Simulation summary

[r²SCAN on r²SCAN+rVV10 geometries] α-cristobalite SiO2(101) with 2.4 OSiMe3 and 2.4 OH per nm², C atom (in C5H2F6O2; bonded to O and 2 C, and to C of the surface) of reacted hexafluoroacetylacetone (enol) (turned into C6H5F6O2 (with CH3 from the slab, on Si)), coverage 0.61 per nm² (remark: one of several forms of this termination; other products may be lower): Bader effective charge of carbon in the ground state = 0.60 e, q_Bader(C) with the core hole (hole charge included) = -0.48 e, increase in the adsorbate's Bader electron population with the core hole (an overestimate of the charge transfer) = 0.59